DFT results

| compound | symmetry | theory | real dielectric function ε$_{1}$(633 nm) | Im(ε) at 633 nm |
|---|---|---|---|---|
| La$_{3}$P$_{2}$Se | #164 | r2SCAN+rVV10 | 8.5 | 2.0 |
| Ba$_{2}$SrPt$_{2}$ | #127 | r²SCAN | 5.0 | 9.1 |
| Ba2Ga3Al | Fmmm | r²SCAN | 1.8 | 5.1 |
| ZrIr$_{4}$Sn$_{6}$ | #121 | r²SCAN | 9.2 | 12 |
| BaSc2Bi2S | P4/mmm | r2SCAN+rVV10 | 11 | 10 |
| CrMn2CoN | P4/mmm | r²SCAN | 5.9 | 18 |
| Sc$_{6}$Ru$_{5}$Cu | #71 | r²SCAN | 0.88 | 13 |
| Pt$_{2}$AuGe$_{4}$ | #12 | r²SCAN | -8.4 | 22 |
| Ti$_{3}$Ir$_{2}$Pd | #123 | r²SCAN | 7.0 | 20 |
| Ba$_{2}$Pt$_{3}$CuSi$_{4}$ | #115 | r²SCAN | -8.2 | 13 |
| Mg2PdGa3 | Pmm2 | r²SCAN | -9.9 | 26 |
| LaSiP | #63 | r²SCAN | 9.2 | 7.6 |
| Ti4Mo3Ni | Pmmm | r²SCAN | -5.2 | 21 |
| Hf$_{4}$Zn$_{2}$Al$_{5}$ | #10 | r²SCAN | 1.5 | 25 |
| MgTa2N3 | P63/mcm | r²SCAN | 17 | 15 |
| ZrMnAs$_{2}$ | #129 | r²SCAN | -2.2 | 20 |
| Ag$_{2}$Ga$_{4}$Al$_{3}$ | #12 | r²SCAN | -24 | 31 |
| BaPd$_{4}$Ag$_{2}$ | #139 | r²SCAN | 0.81 | 14 |
| SrNiPdP$_{2}$ | #119 | r²SCAN | 0.24 | 11 |
| CsUSeS | #160 | r2SCAN+rVV10 | 3.6 | 1.2 |
| UNi$_{5}$ | #216 | r²SCAN | 0.05 | 32 |
| Sc6Ni5Pt | Cmmm | r²SCAN | -1.4 | 6.7 |
| FrInTe | #63 | r2SCAN+rVV10 | 7.1 | 1.5 |
| Zr$_{3}$NiIrPtAl$_{3}$ | #174 | r²SCAN | 5.9 | 25 |